Mn6GaSn (P-6m2) by MACE-MPA-0 (machine-learned potential) → lowest optical phonon frequency at Γ (imaginary shown as negative) 73.07 cm-1
CuWO4 (P-1), +3% biaxial strain in the (010) plane by MS2 → magnetization M 0.17 μ_B/atom